[scalar-relativistic LDA] free pair of neutral oxygen and neon atoms, lowest state found, referenced to the free atoms (remark: not checked against measurements): E_int at R = 0.07 Å = 10403.6 eV, E_int at R = 0.1 Å = 6180.6 eV, E_int at R = 0.125 Å = 4330.1 eV, E_int at R = 0.15 Å = 3181.9 eV, E_int at R = 0.2 Å = 1914.5 eV, E_int at R = 0.25 Å = 1256.8 eV